Compound & Functional & Remark & ΔH_r at 298 K [eV] \\
\hline
reaction Mo(N(CH3)2)4(g) + 2 CH3CH(CH3)OH(g) → Mo(s) + 2 CH3C(CH3)O(g) + 4 HN(CH3)2(g) & CCSD(T) with measured sublimation enthalpies & - & -0.86 \\
reaction Ru(EtCp)2(g) + 5 CH3CH2OH(g) → Ru(s) + 5 CH3CHO(g) + 7 C2H4(g) & ωB97M(2) with measured sublimation enthalpies & the same calculation in ωB97M-V missed its lab check & 6.98 \\